DFT results

Within hybrid DFT (HSE06), cubic Ac<sub>2</sub>GeO<sub>6</sub>Zn (Fm-3m, No. 225) is found to have a computed min. direct gap of 4.64 eV.

Within hybrid DFT (HSE06), Pr3Ga5O12 (Pm) (remark: 4f levels left out) is found to have a computed bandgap of 4.54 eV.

Within r2SCAN+rVV10, SnI2 (P42/mmc) is found to have a net magnetic moment μ of 0.00 μB per atom.

Within r2SCAN+rVV10, monoclinic BeCN<sub>2</sub> (Pc, No. 7) is found to have a theoretical density of 2.31 g/cm3, a formation energy ΔE<sub>cp</sub> relative to the most competing phases of -87 meV per atom and a cohesive energy E<sub>c</sub> of 5.92 eV/atom.